Simulation summary

## Hf2TlC [P63/mmc], S substituting for C, 12.5% S
DFT (LDA) results
electronic density of states near the Fermi level (within about 0.4 eV): 0.302 states/eV per atom

## Mg3Zn2Sn [P4/mmm], (110) surface, 9.4 Å film
BEEF-vdW results
remark: doubtful: it includes the strain energy of another functional's geometry
surface energy γ: 0.62 J m⁻²

## Mg4In5Ga [P-1], neutral In vacancy (next to 1 Ga, 4 In and 7 Mg), 30-atom cell, from the pure elements
SevenNet-l3i5 (machine-learned potential) results
E_form: 0.47 eV

## HfS3Se3Zr2 [Cm, #8]
MACE-MPA-0 (machine-learned potential) results
remark: doubtful: it includes the strain energy of another functional's geometry
E_mix (ref. HfSSe and ZrSSe, both Cm): -2.487 meV per atom

## BaWO3 (barium tungsten oxide) [Pm-3m, #221]
DFT-r2SCAN results
unit-cell parameter a: 4.050 Å
density: 9.230 g/cc
average distance from each atom to its closest neighbor: 2.193 Å
average bond length from W to its 6 closest atoms: 2.025 Å

## ThC (thorium carbide), slab model of the (001) surface, about 8 Å thick, with zirconium in place of the outermost thorium
DFT-HSE06 results
electronic density of states near the Fermi level (within about 0.2 eV): 0.298 states/eV per atom

## Ta4B7P [P6/mmm], far pair
DFT-r2SCAN results
electronic density of states near the Fermi level (within about 0.4 eV): 0.323 states/eV per atom

## MgY3N [R-3c], (10-10) surface, 7.9 Å film
BEEF-vdW results
remark: doubtful: it includes the strain energy of another functional's geometry
surface energy γ: 1.23 J m⁻²